Simulation summary

Task: estimate the r2SCAN+rVV10 result for a neutral C atom on As's site in clean InAs(001)-β2(2×4) (2.96 nm² cell) (remark: a carrier lies partly on the slab's underside).
Answer: mean length of the C atom's bonds to the host (in the top atomic layer) 2.09 Å, mean length of the C atom's bonds to the host (in the third atomic layer (a fourfold site)) 2.21 Å, mean length of the C atom's bonds to the host (in the third atomic layer (a threefold site next to one anion)) 2.09 Å, mean length of the C atom's bonds to the host (in the fifth atomic layer) 2.21 Å and mean length of the C atom's bonds to the host (in the seventh atomic layer) 2.22 Å